Crystal	Symmetry	Theory	Remark	ΔE_mix vs. I4/mmm Ta₃Te₂ and I4/mmm Ta₃S₂ [meV per atom]
Ta₆TeS₃	Amm2, No. 38	vdW-DF-cx	doubtful: it includes the strain energy of another functional's geometry	-0.363
Ta3TeS	Cmcm	vdW-DF-cx	doubtful: it includes the strain energy of another functional's geometry	-7.658